Computed values

Task: estimate the optB88-vdW//rev-vdW-DF2 result for the reaction MoCp2Cl2* + SiH3* → MoCp2Cl* + SiH3Cl* on Mo(110) (remark: the same calculation in rev-vdW-DF2 missed its lab check; the barrier may be far too high, as the path may not begin at the reactant's lowest pose; only an estimate, as no saddle converged).
Answer: activation barrier from the separately adsorbed reactants 1.87 eV

Task: estimate the RPBE//rev-vdW-DF2 result for the reaction CH2NC(CH3)NC* + O* → CHNC(CH3)NC* + OH* on Ru(0001).
Answer: activation barrier from the separately adsorbed reactants 1.30 eV

Q: What does rev-vdW-DF2 give for the reaction Rh(acac)* + O* → Rh* + CH3C(O)2CHC(CH3)O* on Rh(111) (acac: acetylacetonate) (remark: this method missed its lab check; the saddle is only one stage's, and another may be higher; DFT didn't follow the whole path)?
A: The activation barrier from the separately adsorbed reactants is 1.37 eV.